The band of the bend of OH bonded to two Hf (the highest in wavenumber of 4 such; one mode per cell) at the reacting site after the step O-H* + SiH3(NSi2H6) → O-SiH3* + disilazane on hydroxylated m-HfO2(-111) with 2.3 terminal and 2.3 bridging OH groups per nm² (1.3 nm² cell) was studied in rev-vdW-DF2 (remark: not checked against measurements; the product may have lower forms), where its IIR per cell (E ⊥ surface) equals 1.3 km/mol.

The band of the bend of OH bonded to Si (mixed with the Si-O stretch of OH bonded to Si; motion of the slab's own bonds; one mode per cell) at the reacting site after the step O-H* + O-Ru(EtCp)* → (O)2Ru* + EtCpH (earlier: Ru(EtCp)(dmpd) binds at O-H and loses dmpd as Hdmpd; dmpd = 2,4-dimethylpentadienyl) on a-SiO2 with 4.1 surface OH sites per nm² (1.5 nm² cell) was studied in r²SCAN+rVV10 (remark: not checked against measurements; one small patch, and a learned potential made the glass; the product may have lower forms), where its IIR per cell (E ⊥ surface) equals 63 km/mol.

Within PBEsol, the band of the Mo-O stretch of O bonded to Mo and W (one mode per cell) at the reacting site after the step MoOCl4 → MoOCl3* + Cl* on bare W(110) surface (1.1 nm² cell) (remark: not checked against measurements; the product may have lower forms) is found to have an IIR per cell (E ⊥ surface) of 0.1 km/mol.

Within r²SCAN+rVV10, the band of the Ge-H stretch of GeH2 bonded to C and Si (the higher in wavenumber of 2 such; one mode per cell) at the reacting site after the step GeH3CH3(g) → GeH2CH3* + H* (at the two atoms of one dimer (bare Si and bare Si)) on clean 2×1-reconstructed Si(001) surface (2.4 nm² cell) (remark: not checked against measurements; the product may have lower forms) is found to have an IIR per cell (E ⊥ surface) of 32 km/mol.

Within rev-vdW-DF2, the band of the O-H stretch of OH bonded to Ga (one mode per cell) at the reacting site before the step O-HfCl3* + H2O → O-HfCl2(OH)* + HCl (earlier: HfCl4 binds at O-H and loses Cl as HCl) on a-InGaZnO4 with 6.9 surface OH sites per nm² (1.2 nm² cell) (remark: not checked against measurements; one small patch, and a learned potential made the glass; other bonds also changed, which the equation doesn't show) is found to have an IIR per cell (E ⊥ surface) of 11 km/mol.

Within rev-vdW-DF2, the band of the umbrella of CH3 bonded to two Mo and Pt (mixed with the umbrella of CH3 bonded to Pt; 2 modes per cell) at the reacting site after the step Pt(MeCp)Me3 → Pt(MeCp)Me2* + Me* on bare Mo(110) (1.1 nm² cell) (remark: not checked against measurements; other bonds also changed, which the equation doesn't show; the product may have lower forms) is found to have an IIR per cell (E ⊥ surface) of 3.2 km/mol.

The band of the antisymmetric N-H stretch of weakly hydrogen-bonded NH2 bonded to Hf and Si (one mode per cell) at the reacting site after the step N-Hf(NH2)(NEtMe)2* + NH3 → N-Hf(NH2)2(NEtMe)* + HNEtMe (earlier: Hf(NEtMe)4 binds at N-H and loses NEtMe as HNEtMe, then NH3 replaces the grafted group's NEtMe with NH2, releasing HNEtMe) on (0001) surface of β-Si3N4 bearing 6.0 NH2 and 6.0 NH per square nanometer (1.5 nm² cell) was studied in r²SCAN+rVV10 (remark: not checked against measurements; the product may have lower forms), where its IIR per cell (E ⊥ surface) equals 0.3 km/mol.

The band of the symmetric C-H stretch of CH3 bonded to N (4 modes per cell) at the reacting site after the step Hf(NMe2)4 → Hf(NMe2)3* + NMe2* on bare Ru(0001) surface (1.0 nm² cell) was studied in r²SCAN+rVV10 (remark: not checked against measurements; the product may have lower forms), where its IIR per cell (E ⊥ surface) equals 65 km/mol.

The band of the symmetric C-H stretch of CH3 bonded to N (2 modes per cell) at the reacting site after the step SiMe3(NMe2) → SiMe3* + NMe2* on bare beta-Ga2O3 (010) (1.4 nm² cell) was studied in rev-vdW-DF2 (remark: not checked against measurements; the product may have lower forms), where its IIR per cell (E ⊥ surface) equals 45 km/mol.

Within PBEsol, the band of the antisymmetric C-H stretch of CH3 bonded to N (2 modes per cell) at the reacting site after the step SiMe3(NMe2) → SiMe3* + NMe2* on bare Cu(111) (0.9 nm² cell) (remark: not checked against measurements; the product may have lower forms) is found to have an IIR per cell (E ⊥ surface) of 1.3 km/mol.

Within r²SCAN+rVV10, the band of the Ge-Si stretch of Si bonded to three C and Ge (one mode per cell) at the reacting site after the step Ge-H* + SiMe3(NMe2) → Ge-SiMe3* + HNMe2 on H–Ge(100)(2×1) with one Ge–H bond per dimer atom (1.3 nm² cell) (remark: not checked against measurements; the product may have lower forms) is found to have an IIR per cell (E ⊥ surface) of 2.8 km/mol.

The band of the wag of NH2 bonded to Al (mixed with the rock of NH2 bonded to Al; the higher in wavenumber of 2 such; 3 modes per cell) at the reacting site after the step N-H* + MoO2Cl2 → N-MoO2Cl* + HCl on AlN(10-10), with one NH2 on each top Al and one H on each top N (0.9 nm² cell) was studied in r²SCAN+rVV10 (remark: not checked against measurements; the product may have lower forms), where its IIR per cell (E ⊥ surface) equals 4.8 km/mol.